Computed values

Q: What does r²SCAN give for orthorhombic RbVO9S2 (space group P2_12_12_1, orthorhombic)?
A: The energy above hull (E_hull) is 0.0 meV per atom, the atomisation energy per atom is 4.70 eV/atom and the density is 3.07 g/cm^3.

Q: What does r²SCAN give for tetragonal InCu2AgF8 (space group I-4, tetragonal)?
A: The energy above hull (E_hull) is 87 meV per atom, the atomisation energy per atom is 3.64 eV/atom and the density is 5.55 g/cm^3.